the 180° domain wall on (010) in polar orthorhombic (Pca21) HfO2, with the tetragonal pattern reversed and the polar layers in register, which is locally Pbca
functional: r²SCAN+rVV10
remark: not checked against measurements
DW energy: -38.5 mJ/m²
barrier for the whole domain wall to move one step, with oxygen crossing the cation plane: 235.3 mJ/m²
polarization change across the domain wall, with oxygen crossing the cation plane: 136.1 μC/cm2
excess length normal to the domain wall: -3 pm

the 180° domain wall on (100) in polar orthorhombic (Pca21) ZrO2, with the tetragonal pattern reversed and the polar layers in register, strained across the polar axis by 0% along a and -3% along b
functional: PBEsol
remark: not checked against measurements
DW energy: 154.3 mJ/m²
barrier for the whole domain wall to move one step, with oxygen crossing the cation plane: 37.3 mJ/m²
polarization change across the domain wall, with oxygen crossing the cation plane: 127.3 μC/cm2